Computed values

* monoclinic MgSb5 (C2/m): r2SCAN+rVV10 formation energy -0.1 eV atom⁻¹
* orthorhombic TlCu3ZnS3 (Pmm2): derived from AFQMC on cohesion (with the RPA's size correction) cohesive energy gain due to electron correlation 1.76 eV atom⁻¹
* triclinic Co3TeO5 (P-1): r2SCAN+U+rVV10 calculated Eg^dir 2.48 eV
* (10-10) rhombohedral Al3O3N surface (R-3m): r²SCAN surface energy 2.1 J/m2
* hexagonal W2Be3Si (P63/mmc): r²SCAN cell volume per atom 11 Å³/atom
* orthorhombic SrFeN (Cmcm): r²SCAN largest altermagnetic splitting between spin-up and spin-down bands 0.20 eV, average AM spin splitting 0.048 eV, E(lowest non-altermagnetic order) − E(lowest altermagnetic order) -0.2 meV per magnetic atom
* triclinic RhHfO2(BO3) (P-1): r²SCAN magnetic moment 0.0 μB/atom
* rhombohedral PbHg2O2 (R-3m): r2SCANh calculated Eg^dir 1.18 eV, calculated energy gap including spin-orbit interaction 0.83 eV, density 9.47 g/cm3, decomposition energy (negative if stable) 97 meV/atom
* orthorhombic AlGe (Cmcm): r²SCAN cell volume per atom 21 Å³/atom
* triclinic GeSe3S (P1): r2SCAN+rVV10 cell volume per atom 26 Å³/atom
* (001) tetragonal Ni2Pd5Sb surface (I4/mmm): r²SCAN work function Φ 4.6 eV
* Ga2SiTe5 (P43): r2SCAN+rVV10 formation energy -0.3 eV atom⁻¹
* monoclinic FeCuAsI (P21/c): r2SCAN+rVV10 density 6.41 g/cm3, decomposition energy (negative if stable) 88 meV/atom, cohesive energy Ec 3.50 eV atom⁻¹
* orthorhombic InAl2TiO6 (Pbcn): r2SCAN+U (remark: the magnetic order is undecided) maximum atomic magnetic moment μ_max 0.74 Bohr magnetons, volume magnetization μ0M 0.11 T, magnetic energy difference ΔE = E_other − EFM (lowest-energy other order) 0.0 meV per magnetic atom
* RbPt2S3 (P-3m1): HSEsol cell volume per atom 24 Å³/atom
* cubic NiPt (Pm-3m): GGA-PBEsol density 16.53 g/cm3, decomposition energy (negative if stable) 83 meV/atom, density of states at the Fermi energy 1.54 per eV per atom